1. BN in F-43m, Cr dopant on a B site, charge +1, spin 1, about Td symmetry, nucleus: B with 4 N at 1.56 to 1.57 Å, 3.62 Å from the atom with the most spin, mean of 6 alike: HSE06 hybrid DFT (remark: in a test radical the isotropic part was over 25% off the all-electron value) ¹¹B isotropic HFCC 0.18 MHz, dipolar hyperfine coupling T of ¹¹B (A∥ = a_iso + 2T) 0.58 MHz
2. 2H-AlN, vacancy–B complex (Vac_N–B_Al), charge +2, spin 1/2, about Cs symmetry, nucleus: B with 3 N at 1.52 to 1.53 Å, part of the defect, 3.68 Å from the atom with the most spin: PBEsol on HSE06 geometries ¹¹B isotropic HFCC -0.29 MHz, dipolar hyperfine coupling T of ¹¹B (A∥ = a_iso + 2T) 0.95 MHz, ¹¹B quadrupolar coupling constant C_Q 3.37 MHz, site spin magnetisation (Voronoi-cell integration) 0.040 electrons